Calculated properties

With DFT (PBEsol), we obtain for polar orthorhombic (Pca21) HfO2 with Si on 6.25% of the cation sites and Ti on 6.25% of the cation sites (fully relaxed (zero stress), one Hf28Si2Ti2O64 SQS realization, single ferroelectric domain, Voigt axes 1 ∥ long lattice vector and 3 ∥ P counted from fluorite) (remark: not checked against measurements; the polar phase is strongly distorted) an elastic modulus C44 of 72 GPa, an elastic modulus C55 of 29 GPa and an elastic modulus C66 of 81 GPa. With r²SCAN+rVV10, we obtain for polar orthorhombic (Pca21) HfO2 with Mg on 3.12% of the cation sites and W on 3.12% of the cation sites (stress-free, one quasi-random Hf30MgWO64 cell, single domain, axis 1 the long one and 3 along the polarization as counted from fluorite) (remark: not checked against measurements) an elastic modulus C44 of 94 GPa, an elastic modulus C55 of 94 GPa and an elastic modulus C66 of 134 GPa. Calculations on ZrO2:(Al,Cl) in the polar Pca2₁ phase, 6.25% cation-site Al and 3.12% anion-site Cl (fully relaxed (zero stress), one Zr30Al2O62Cl2 SQS realization, single ferroelectric domain, Voigt axes 1 ∥ long lattice vector and 3 ∥ P counted from fluorite) with hybrid DFT (HSE06) (remark: not checked against measurements) yield an elastic modulus C44 of 80 GPa, an elastic modulus C55 of 43 GPa and an elastic modulus C66 of 91 GPa. With DFT (LDA), we obtain for polar orthorhombic (Pca21) Hf0.5Zr0.5O2 with Ag on 6.25% of the cation sites and compensating vacancies on 4.69% of the O sites (stress-free, one quasi-random Hf15Zr15Ag2O61 cell, single domain, axis 1 the long one and 3 along the polarization as counted from fluorite) (remark: not checked against measurements) an elastic modulus C44 of 59 GPa, an elastic modulus C55 of 69 GPa and an elastic modulus C66 of 91 GPa.